| Compound | Symmetry | Case | Functional | Remark | Surface energy σ [J/m^2] |
|---|---|---|---|---|---|
| Ac3O4 | P-31m | (2-1-12) surface | r2SCAN meta-GGA | - | 0.62 |
| TiPd4In3(0 0 1) surface | Pmmn, no. 59 | - | r2SCAN meta-GGA | - | 0.75 |
| Cs3CaH5(0 1 0) surface | Immm, no. 71 | - | r2SCAN+rVV10 | - | 0.27 |
| Al3BC(0 1 0) surface | Pnma, no. 62 | - | r2SCAN meta-GGA | - | 1.97 |
| MnGa2O4 | Fd-3m | (100) surface | r2SCAN+U | - | 1.31 |
| Ho2ScHfRe6Os2 | P3m1 | (11-20) surface | DFT (PBEsol) | - | 2.72 |
| Li2Hf6Os5Cu2Sb6(3 1 -1) surface | C2, no. 5 | - | r2SCAN meta-GGA | may be polar | 1.61 |
| Ta2Ru4SnGe(1 0 3) surface | I4_1/amd, no. 141 | - | r2SCAN meta-GGA | - | 1.72 |
| BaTh2S4(0 0 1) surface | Cmcm, no. 63 | - | r2SCAN meta-GGA | - | 0.59 |
| Cs2NaGdHF5(1 1 2) surface | I4mm, no. 107 | - | r2SCAN meta-GGA | - | 0.36 |
| indium(III) selenide(0001) surface | P-3m1, no. 164 | - | r2SCAN+rVV10 | - | 0.13 |
| Y3As2O(0 0 1) surface | P4/nmm, no. 129 | - | r2SCAN meta-GGA | - | 0.89 |
| LiGdSn | P63mc | (10-11) surface | r2SCAN meta-GGA | - | 1.05 |
| dicalcium aluminate(1 0 1) surface | Pmna, no. 53 | - | r2SCAN meta-GGA | perhaps lowered by a distortion | 1.87 |
| Ba6PdCu | P-31c | (2-1-12) surface | r2SCAN meta-GGA | - | 0.38 |
| ordered Sr0.5Ca0.5F2(1 0 0) surface | P4/mmm, no. 123 | - | r2SCAN meta-GGA | - | 0.58 |
| Hf2IrPdSnAs(0001) surface | R3m, no. 160 | - | r2SCAN meta-GGA | may be polar | 1.80 |
| Sc2ZrTaReOs3 | Pmm2 | (010) surface | r2SCAN meta-GGA | - | 2.62 |
| Cd7Sb2Te4(1 1 -1) surface | C2/c, no. 15 | - | r2SCAN+rVV10 | perhaps lowered by a distortion | 0.43 |
| LiMgMnIn13GaAs16(1 0 -1) surface | P1, no. 1 | - | r2SCAN+rVV10 | - | 0.69 |
| BiCu16Zn7AlSi7Te32(0 0 1) surface | Cm, no. 8 | - | r2SCAN meta-GGA | may be polar | 0.38 |
| PrAlO3 | I4/mcm | (100) surface | r2SCAN meta-GGA | - | 1.56 |
| Mo5N3(10-12) surface | P6_3/mmc, no. 194 | - | r2SCAN meta-GGA | - | 2.67 |
| IrPS(0 1 0) surface | Pca2_1, no. 29 | - | r2SCAN+rVV10 | - | 1.39 |